DFT results

SrO2(100) slab (#63), 12.9 Å film | HSE06 | E_surf: 0.39 J/m²
TaWGe(10-10) slab (#189), 12.2 Å film | PET-MAD-S 1.6 (machine-learned potential) | E_surf: 2.56 J/m²
CoFe (Pm-3m) | HSE12s | calculated energy gap: 0.00 eV [lab value: CoFe (phase not stated): band gap 0 eV (metallic, no gap)]
TiVN (P3m1), neutral Ti vacancy, 27-atom cell | LDA | average DOS within approximately ±0.4 eV of the Fermi level: 0.692 states/eV per atom
Cs2Rb2OAt2(100) slab (#139), 5.7 Å film | LDA | electron affinity: 2.11 eV
Sc3Rh2Al(110) slab (#123), 9.1 Å film | HISS (remark: doubtful: it includes the strain energy of another functional's geometry) | E_surf: 1.68 J/m²
MgTi2Mo (P4/mmm), (110) surface, 11.4 Å film | r²SCAN | average DOS within approximately ±0.2 eV of the Fermi level: 1.191 states/eV per atom
Cr9Co2Ir (#71) | PBEsol | crystal density: 9.505 g/cm^3 | average nearest-neighbor distance ⟨dNN⟩: 2.365 Å | cell parameter a: 4.002 Å | cell length b: 7.898 Å | unit cell dimension c: 8.601 Å | mean Ir–neighbor distance (14 nearest neighbors): 2.646 Å
In2S3, As_S (site 3 of 3) in a sheet, 1 in 12 | r²SCAN | cell parameter a: 3.952 Å | cell length b: 6.392 Å | geometric thickness (center to center of the outermost atoms): 7.866 Å | average nearest-neighbor distance at the 3-coordinate dopant site: 2.910 Å | change in the in-plane area per atom: -0.168 %
Pd4Ni2Ge2Si (Amm2) | PET-OMat-S (machine-learned potential) | E_form: -0.53 eV atom⁻¹
Bi2Ge3O9 (P63/m), Ir substituting for Bi, 1 in 4 | HSE06 | cell parameter a: 6.843 Å | unit cell dimension c: 10.07 Å | average nearest-neighbor distance at the 3-coordinate dopant site: 1.955 Å | ΔV_atom/V_atom: -5.243 %
Ir2NiO6(001) slab (#136), 18.5 Å film | LDA | magnetic moment: 0.19 μB per atom